Simulation summary

formula & symmetry & theory & result \\
\hline
Ca$_2$SiS$_8$O$_{28}$ & No. 14 & r2SCAN & Bader volume averaged over Ca sites 12.1 Å³; Bader volume averaged over Si sites 2.5 Å³; Bader volume averaged over S sites 3.7 Å³; Bader volume averaged over O sites 15.4 Å³ \\
PtCu$_2$Zn$_8$ & No. 44 & r2SCAN & Pt 5d PDOS per atom integrated over occupied states 9.4; normalized first moment of the occupied Pt 5d projected density of states about E$_F$ -3.57 eV; Cu 3d PDOS per atom integrated over occupied states 9.8; normalized first moment of the occupied Cu 3d projected density of states about E$_F$ -3.35 eV; Zn 3d PDOS per atom integrated over occupied states 10; normalized first moment of the occupied Zn 3d projected density of states about E$_F$ -7.73 eV \\
Co$_5$Ni & No. 8 & r2SCAN & compression modulus 225 GPa \\
Ti$_3$Pt$_2$Si$_3$ & No. 63 & r2SCAN & Ti 3d PDOS per atom integrated over occupied states 2.9; normalized first moment of the occupied Ti 3d projected density of states about E$_F$ -1.84 eV; Pt 5d PDOS per atom integrated over occupied states 9.0; normalized first moment of the occupied Pt 5d projected density of states about E$_F$ -4.76 eV; Si 3p PDOS per atom integrated over occupied states 3.1; normalized first moment of the occupied Si 3p projected density of states about E$_F$ -4.21 eV \\
Ga$_2$V$_2$O$_7$ & No. 15 & r2SCAN+U & effective hole mass parallel to a 2.6 m_0; hole effective mass m$_h$* normal to the (001) plane 4.4 m_0; hole eff. mass (b direction) 8.9 m_0 \\
La$_9$In$_5$S$_{21}$ & No. 146 & r2SCAN shifted to the HSE06 gap & RI (long-wavelength limit) 2.52; ε$_∞$ 6.34; index of refraction n for 589 nm light 2.67; optical birefringence (λ → ∞) 0.014; double refraction for 589 nm light 0.011; Abbe no. 13 \\
AuPI$_3$ & No. 2 & r2SCAN+rVV10 & Bader volume averaged over Au sites 24.2 Å³; Bader volume averaged over P sites 17.6 Å³; Bader volume averaged over I sites 41.8 Å³ \\
ScGaSn$_2$ & No. 123 & r2SCAN & unscreened Drude ħω_p 6.44 eV; minimum unscreened ħω_p over polarizations 5.46 eV; energy of the lowest-lying plasmon 14.03 eV; plasmonic figure of merit −ε′/ε″ at 633 nm 0.70; total solar absorptance of an opaque surface 26 %; visible transmittance T$_{vis}$ at a film thickness of 10 nm 16 % \\